Si(001)–SiO2 interface model 4, Si atom (bonded to 4 O at 1.60 to 1.62 Å; 6.1 Å into the amorphous SiO2 from the interface) in a stack
functional: HSE06 ΔSCF
remark: atoms' shifts narrowly missed their lab check; one small model of the interface; the frozen core made Si's shifts 12% too large in test molecules; includes this model's interface dipole
ΔBE(Si 2p) vs. the mean in the Si interior: 4.24 eV